Computed values

PBEsol0 gives triclinic SnGe3RuP4 (space group P1) (remark: doubtful: it includes the strain energy of another functional's geometry) an energy of mixing from Ge4RuP4 and Sn4RuP4 in the P1 structure of 33.73 meV/atom.